amorphous WO3 with 4.1 OH per nm² (a model of tungsten's native oxide), reaction O-[C3H9Si]* + HfCl4 → O-HfCl3* + [C3H9Si]Cl at a full inhibitor layer of (dimethylamino)trimethylsilane (bound by SiMe3(NMe2) + H* → SiC3H9* + C2H7N; 2.7 per nm²), 1.46 nm² cell, gas at 10 Pa by transition-state theory on rev-vdW-DF2//r2SCAN+rVV10 (remark: not checked against measurements; from a constrained structure, not a true saddle; one patch of a glass that a learned potential made; with estimated vibrations) -> base-10 logarithm of the per-site net rate in s⁻¹ at 150 °C, assuming no competing reactions -23.4, base-10 logarithm of the per-site net rate in s⁻¹ at 250 °C, assuming no competing reactions -19.1, base-10 logarithm of the per-site net rate in s⁻¹ at 350 °C, assuming no competing reactions -16.2
OH-terminated amorphous HfO2 (6.7 OH nm⁻²), reaction O-H* + Ru(EtCp)2 → O-Ru(EtCp)* + EtCpH (Ru(EtCp)2 = bis(ethylcyclopentadienyl)ruthenium) at a full inhibitor layer of butanethiol (bound by BuSH + OH* → C4H9S* + H2O; 3.3 per nm²), less one molecule per cell,, in-plane cell area 1.19 nm², pressure of the gas 10 Pa by transition-state theory on HSE06-D3(BJ)//r2SCAN+rVV10 (remark: not checked against measurements; a lower path may exist; one patch of a glass that a learned potential made; the product can fall back, so it assumes a further step that takes 1 s; with estimated vibrations) -> base-10 logarithm of the per-site net rate in s⁻¹ at 150 °C, assuming no competing reactions -19.9, base-10 logarithm of the per-site net rate in s⁻¹ at 250 °C, assuming no competing reactions -15.5, base-10 logarithm of the per-site net rate in s⁻¹ at 350 °C, assuming no competing reactions -12.9
bare Ru(0001), reaction Ti(NMe2)4 → Ti(NMe2)3* + NMe2* (Ti(NMe2)4 = tetrakis(dimethylamido)titanium) at a full inhibitor layer of butanethiol (bound by BuSH → C4H9S* + ½ H2; 5.7 per nm²), 1.57 nm² cell, gas at 10 Pa by transition-state theory on optB88-vdW//r2SCAN+rVV10 (remark: not checked against measurements; a surface atom is drawn up, over an unknown barrier; from a constrained structure, not a true saddle; the final products' energy is unknown; the top may be a constrained point on the way into the layer; with estimated vibrations) -> base-10 logarithm of the per-site net rate in s⁻¹ at 150 °C, assuming no competing reactions -83.3, base-10 logarithm of the per-site net rate in s⁻¹ at 250 °C, assuming no competing reactions -68.7, base-10 logarithm of the per-site net rate in s⁻¹ at 350 °C, assuming no competing reactions -58.7
amorphous Si3N4 with 4.3 NH2 and 4.3 NH per nm², reaction [C6H4N3]* + HfCl4 → Cl* + [C6H4N3]HfCl3 at a full inhibitor layer of benzotriazole (bound by benzotriazole + NH2* → C6H4N3* + NH3; 3.4 per nm²), less one molecule per cell,, 1.16 nm² cell, gas at 10 Pa by transition-state theory on r2SCAN+rVV10 (remark: not checked against measurements; an unconfirmed saddle; its edge-sharing tetrahedra may be unusually reactive; one patch of a glass that a learned potential made; the slab has a lower form; with estimated vibrations) -> base-10 logarithm of the per-site net rate in s⁻¹ at 150 °C, assuming no competing reactions 1.9, base-10 logarithm of the per-site net rate in s⁻¹ at 250 °C, assuming no competing reactions 2.9, base-10 logarithm of the per-site net rate in s⁻¹ at 350 °C, assuming no competing reactions 2.4
Si(100)-(2×1), with one H on each dimer atom, reaction Si-H* + GeCl4 → Si-GeCl3* + HCl, 1.18 nm² cell, gas at 10 Pa by transition-state theory on HSE06-D3(BJ)//r2SCAN+rVV10 (remark: r2SCAN+rVV10 missed its lab check on sticking probabilities; other bonds change too; with estimated vibrations) -> base-10 logarithm of the per-site net rate in s⁻¹ at 150 °C, assuming no competing reactions -12.6, base-10 logarithm of the per-site net rate in s⁻¹ at 250 °C, assuming no competing reactions -9.9, base-10 logarithm of the per-site net rate in s⁻¹ at 350 °C, assuming no competing reactions -8.1, base-10 logarithm of the per-site net rate in s⁻¹ at 450 °C, assuming no competing reactions -6.7
bare W(110), reaction Mo(cht)(CO)3 → Mo(cht)(CO)2* + CO* (Mo(cht)(CO)3 = tricarbonyl(cycloheptatriene)molybdenum) at a full inhibitor layer of 3-hexyne (bound by hexyne → C6H9* + ½ H2; 3.4 per nm²), less one molecule per cell,, 1.48 nm² cell, gas at 10 Pa by transition-state theory on r2SCAN+rVV10 (remark: not checked against measurements; a spectator ligand has slipped on or left its metal; from a constrained structure, not a true saddle; the rate leaves out the wait in a deeper state, so may be far too fast; the top may be a constrained point on the way into the layer; with estimated vibrations) -> base-10 logarithm of the per-site net rate in s⁻¹ at 150 °C, assuming no competing reactions 1.9, base-10 logarithm of the per-site net rate in s⁻¹ at 250 °C, assuming no competing reactions 0.6, base-10 logarithm of the per-site net rate in s⁻¹ at 350 °C, assuming no competing reactions -0.2
bare Mo(110) slab, reaction MoCp2H2 → MoH(C5H5)2* + H* (MoCp2H2 = bis(cyclopentadienyl)dihydridomolybdenum) at a full inhibitor layer of acetic acid (bound by AcOH → C2H3O* + O* + ½ H2; 3.9 per nm²), in-plane cell area 1.54 nm², pressure of the gas 10 Pa by transition-state theory on optB88-vdW//r2SCAN+rVV10 (remark: not checked against measurements; a higher saddle may lie on the way; a spectator ligand has slipped on or left its metal; assumes that the H is carried off; with estimated vibrations) -> base-10 logarithm of the per-site net rate in s⁻¹ at 150 °C, assuming no competing reactions 1.6, base-10 logarithm of the per-site net rate in s⁻¹ at 250 °C, assuming no competing reactions 1.0, base-10 logarithm of the per-site net rate in s⁻¹ at 350 °C, assuming no competing reactions 0.6
OH-terminated amorphous SiO2 (4.1 OH nm⁻²), reaction O-[C3H9Si]* + Mo(NMe2)4 → O-Mo(NMe2)3* + [C3H9Si]NMe2 (Mo(NMe2)4 = tetrakis(dimethylamido)molybdenum) at a full inhibitor layer of (dimethylamino)trimethylsilane (bound by SiMe3(NMe2) + H* → SiC3H9* + C2H7N; 2.8 per nm²), less one molecule per cell,, in-plane cell area 1.45 nm², pressure of the gas 10 Pa by transition-state theory on r2SCAN+rVV10 (remark: not checked against measurements; from a constrained structure, not a true saddle; one patch of a glass that a learned potential made; the separated products may be too high; the slab has a lower form; with estimated vibrations) -> base-10 logarithm of the per-site net rate in s⁻¹ at 150 °C, assuming no competing reactions -23.9, base-10 logarithm of the per-site net rate in s⁻¹ at 250 °C, assuming no competing reactions -20.3, base-10 logarithm of the per-site net rate in s⁻¹ at 350 °C, assuming no competing reactions -17.8